DFT results

HSE06 on r²SCAN geometries run on In2O3 (cubic, Ia-3) with a substitutional P content of 9.5×10²⁰/cm³ (3.12% of In lattice sites), periodic neutral impurity centers of point group 2, first coordination shell of 6 O, pristine r2SCAN lattice vectors, non-SOC calculation (remark: not checked against measurements) finished: theoretical ⟨E⟩ − Ev of the impurity band in the bandgap = 0.14 eV, theoretical E_bottom(in-gap impurity band) − EV = 0.07 eV, theoretical energy above the VBM of the top of the impurity band in the bandgap = 0.24 eV, degree of filling of the impurity band in the forbidden gap = 100 %, percentage phosphorus character of the dopant-induced band in the gap = 0.0 %, total projected weight of the in-gap impurity states on P's neighbors = 36 %
DFT (r2SCAN) run on zirconium silicate (ZrSiO4) (I4_1/amd, no. 141), Ta interstitial (remark: this charge state isn't settled) finished: dNN(Ta–O) at q = +5 = 1.81 Å, dNN(Ta–O) at q = +4 = 1.96 Å, dNN(Ta–O) at q = +3 = 2.01 Å, dNN(Ta–O) at q = +2 = 2.09 Å, dNN(Ta–O) at q = +1 = 2.14 Å, dNN(Ta–O) at q = 0 = 2.18 Å
RPBE run on diffusion of the interstitial F along the Σ3 (111)[1-10] symmetric tilt grain boundary in CsCl-type RhAl (remark: not checked against measurements) finished: migration activation energy Ea,m parallel to [1-10] = 0.95 eV, migration activation energy Ea,m parallel to [11-2] = 0.95 eV, lowest-direction migration energy relative to bulk = 0.41 eV, migration barrier in the easiest direction minus the bulk's, plus the segregation energy = -1.45 eV
ωB97X-D3(BJ) run on the gas-phase abstraction Al(C2H5)3 + Br → Al(C2H4)(C2H5)2 + HBr finished: entropy change of the reaction at 298 K and 1 bar = 18.6 J/(mol K), ZPE correction to ΔH_rxn = -15.8 kJ/mol